First-principles data

[DFT-r2SCAN] Ga9Ru5Y2 (No. 139): shear modulus = 85.7 GPa, E = 216 GPa, Poisson's ratio ν = 0.26, calculated density = 8.64 g/cc, inverse volume compressibility = 152 GPa, universal anisotropy index A^U = 0.13